When Ni2SSe2 [R-3m] (pressure: 3 GPa) is calculated with rev-vdW-DF2, the volume is 15.5 A^3/atom.